First-principles data

triclinic Co₆PdPt₃Ni₄ [No. 1]
functional: r2SCAN meta-GGA
average volume per atom: 12.1 A^3/atom